{"formula": "rock-salt CaO with 8 Zn for Ca in 16 formula units", "case": "one quasi-random cell, stress-free, space group P1, pseudocubic axes a ≤ b ≤ c", "xc": "PBEsol on r2SCAN+rVV10 geometries", "remark": "this method missed its lab check", "aa component of the electronic dielectric tensor": 4.56, "ε_∞ along b": 4.51, "high-frequency relative permittivity parallel to the c axis": 4.50}
{"formula": "perovskite CaTiO3:C (1 C_Ti per 8 f.u.)", "case": "stress-free, space group P1, pseudocubic axes a ≤ b ≤ c", "xc": "GGA-PBEsol", "remark": "the same calculation in PBEsol on the r2SCAN+rVV10 structure missed its lab check", "aa component of the electronic dielectric tensor": 5.42, "ε_∞ along b": 5.39, "high-frequency relative permittivity parallel to the c axis": 5.44}
{"formula": "perovskite (SrZrO3)_8 containing 1 Zr-site Al and 1 O-site F", "case": "lowest arrangement found, stress-free, space group P1, pseudocubic axes a ≤ b ≤ c", "xc": "GGA-PBEsol", "remark": "the same calculation in PBEsol on the r2SCAN+rVV10 structure missed its lab check", "aa component of the electronic dielectric tensor": 4.50, "ε_∞ along b": 4.51, "high-frequency relative permittivity parallel to the c axis": 4.45}
{"formula": "(111)-oriented rock-salt MgO/ZnO superlattice", "case": "2 and 1 cation planes in turn, stress-free, space group P-3m1, pseudocubic axes a ≤ b ≤ c", "xc": "GGA-PBEsol", "remark": "the same calculation in PBEsol on the r2SCAN+rVV10 structure missed its lab check", "aa component of the electronic dielectric tensor": 3.73, "ε_∞ along b": 3.73, "high-frequency relative permittivity parallel to the c axis": 3.73}
{"formula": "rutile (101) TiO2/GeO2 SL", "case": "1 and 3 cation planes in turn, stress-free, space group P21/c, the ideal rutile cell's axes", "xc": "DFT-LDA", "remark": "the same calculation in PBEsol on the r2SCAN+rVV10 structure missed its lab check", "aa component of the electronic dielectric tensor": 5.04, "ε_∞ along b": 5.06, "high-frequency relative permittivity parallel to the c axis": 5.45}
{"formula": "Ba-site co-substituted BaZrO3 perovskite (1 La + 1 Li, 8-f.u. cell)", "case": "lowest arrangement found, stress-free, space group Pm, pseudocubic axes a ≤ b ≤ c", "xc": "DFT-LDA", "remark": "the same calculation in PBEsol on the r2SCAN+rVV10 structure missed its lab check", "aa component of the electronic dielectric tensor": 4.88, "ε_∞ along b": 4.86, "high-frequency relative permittivity parallel to the c axis": 4.89}
{"formula": "perovskite BaZrO3 with Ba partly replaced by 1 Bi and 1 K in 8 formula units", "case": "lowest arrangement found, stress-free, space group Pm, pseudocubic axes a ≤ b ≤ c", "xc": "DFT-LDA", "remark": "the same calculation in PBEsol on the r2SCAN+rVV10 structure missed its lab check", "aa component of the electronic dielectric tensor": 5.03, "ε_∞ along b": 4.94, "high-frequency relative permittivity parallel to the c axis": 4.95}
{"formula": "perovskite (SrTiO3)_8 containing 4 Sr-site Ba and 4 Ti-site Zr", "case": "one quasi-random cell, stress-free, space group P1, pseudocubic axes a ≤ b ≤ c", "xc": "DFT-LDA", "remark": "the same calculation in PBEsol on the r2SCAN+rVV10 structure missed its lab check", "aa component of the electronic dielectric tensor": 5.36, "ε_∞ along b": 5.29, "high-frequency relative permittivity parallel to the c axis": 5.34}
{"formula": "perovskite (BaTiO3)_8 containing 3 Ba-site Nd and 3 Ti-site Al", "case": "one quasi-random cell, stress-free, space group P1, pseudocubic axes a ≤ b ≤ c", "xc": "PBEsol on r2SCAN+rVV10 geometries", "remark": "this method missed its lab check", "aa component of the electronic dielectric tensor": 5.67, "ε_∞ along b": 5.78, "high-frequency relative permittivity parallel to the c axis": 5.75}